First-principles data

AlCa8Ga2 (Immm, No. 71)
functional: r2SCAN
⟨V_Bader⟩(Ca): 18.7 Å3
⟨V_Bader⟩(Ga): 60.6 Å3
⟨V_Bader⟩(Al): 64.5 Å3

Pd5SSc (P4/mmm, No. 123)
functional: r2SCAN
R(450 nm): 48 %
R(550 nm): 54 %
R(633 nm): 58 %
R(650 nm): 58 %

Sr2Pd3Al4Ge (P-4m2)
functional: r2SCAN
bare conduction-electron plasma energy Ep: 4.41 eV
smallest principal value of unscreened ħω_p: 2.06 eV
lowest bulk plasmon energy: 12.56 eV
LSPR quality factor −ε′/ε″ (λ = 633 nm): 0.75
solar absorptance at zero transmittance: 32 %
visible light transmittance of a 10 nm film: 30 %

Ga6MgSn (P4/mmm, No. 123)
functional: r2SCAN
electronic DOS at the Fermi energy: 0.37 per eV per atom

AlPd6Zn5 (Immm, No. 71)
functional: r2SCAN
average interband ε₂ between 800 and 2500 nm: 14

ClCsI2Li2 (Cmcm, No. 63)
functional: r2SCAN+rVV10
energy spacing of the two uppermost valence bands: 0.00 eV

AgF6K3 (P2_1/c, No. 14)
functional: r2SCAN
per-atom electron population of the occupied K(3p) states: 6.0
occupied K 3p band center relative to the valence band maximum: -10.57 eV
per-atom electron population of the occupied Ag(4d) states: 8.9
occupied Ag 4d band center relative to the valence band maximum: -3.50 eV
per-atom electron population of the occupied F(2p) states: 5.7
occupied F 2p band center relative to the valence band maximum: -2.13 eV

Am2F8Fr (C2/m, No. 12)
functional: r2SCAN
worst-axis resistivity scaling figure of merit ρ0 × λ: 175 ×10⁻¹⁶ Ω m²
current spin polarization: 100 %

Sb3Sn3Ti10 (P-62m, No. 189)
functional: r2SCAN
per-atom electron population of the occupied Ti(3d) states: 3.0
centre of gravity of the occupied Ti 3d states with respect to the Fermi energy: -1.49 eV
per-atom electron population of the occupied Sn(5s) states: 1.4
centre of gravity of the occupied Sn 5s states with respect to the Fermi energy: -8.15 eV
per-atom electron population of the occupied Sn(5p) states: 3.2
centre of gravity of the occupied Sn 5p states with respect to the Fermi energy: -3.09 eV

EuTl3 (P6_3/mmc, No. 194)
functional: r2SCAN
d ln M/d ln V: 0.09
K: 35.5 GPa

Ba2InPd6Sn (C2/m, No. 12)
functional: r2SCAN
principal EFG component Vzz at the Ba site: 1.72 ×10²¹ V/m²
Ba-site field-gradient asymmetry parameter: 0.19
absolute value of the nuclear quadrupole coupling constant of barium: 9.82 MHz
highest nuclear quadrupole resonance frequency of barium: 4.94 MHz
principal EFG component Vzz at the In site: -24.4 ×10²¹ V/m²
In-site field-gradient asymmetry parameter: 0.07

CsBaAs (Pnma)
functional: r2SCAN+rVV10
principal EFG component Vzz at the Cs site: 4.89 ×10²¹ V/m²
Cs-site field-gradient asymmetry parameter: 0.99
absolute value of the nuclear quadrupole coupling constant of cesium: 0.406 MHz
highest nuclear quadrupole resonance frequency of cesium: 0.078 MHz
principal EFG component Vzz at the Ba site: 7.19 ×10²¹ V/m²
Ba-site field-gradient asymmetry parameter: 0.36

Zr9Mo4Pd (P63/mmc)
functional: r2SCAN
bare conduction-electron plasma energy Ep: 2.12 eV
lowest bulk plasmon energy: 17.70 eV
LSPR quality factor −ε′/ε″ (λ = 633 nm): 0.15
solar absorptance at zero transmittance: 37 %
visible light transmittance of a 10 nm film: 18 %
spectral width of the indefinite-permittivity range: 0.00 eV

Ag4Ba4Si2Te9 (Pbam, No. 55)
functional: r2SCAN+rVV10
volume: 31.8 A^3/atom

ScWReO8 (P3m1)
functional: r2SCAN+rVV10
principal EFG component Vzz at the Re site: 5.26 ×10²¹ V/m²
Re-site field-gradient asymmetry parameter: 0.00
absolute value of the nuclear quadrupole coupling constant of rhenium: 247 MHz
highest nuclear quadrupole resonance frequency of rhenium: 74.0 MHz

Br4ErGdH2 (P-6m2, No. 187)
functional: r2SCAN+rVV10
dNN(Er–H): 2.20 Å
dNN(Gd–H): 2.20 Å
dNN(Er–Br): 2.89 Å
dNN(Gd–Br): 2.93 Å